First-principles data

| Crystal | System | Functional | Remark | Shortest Rh–Al bond length between adsorbate and surface [Å] | Shortest F–Al bond length between adsorbate and surface [Å] | Shortest F–Rh bond length between adsorbate and surface [Å] | Maximum Rh-F bond length within the adsorbate [Å] |
|---|---|---|---|---|---|---|---|
| RhF6 adsorbed on Al/Rh-terminated RhAl(110) precovered with 9.9 F per nm² | 1.01 nm² cell | rev-vdW-DF2 | the surface itself rearranges; the layer rearranges into a lower form than its reference; an adsorbed state may be short-lived; it may split as it lands; the layer has a lower arrangement that the search missed; the search may have missed a lower arrangement of the layer; may include a further rebuilding of the surface | 2.91 | 1.79 | 2.39 | 2.13 |